{"compound": "Si2As2H7", "space_group": "P21/c", "method": "r2SCAN meta-GGA", "formation enthalpy [eV atom⁻¹]": 0.02}
{"compound": "FeRuP", "space_group": "P-62m", "method": "r2SCAN meta-GGA", "formation enthalpy [eV atom⁻¹]": -0.40}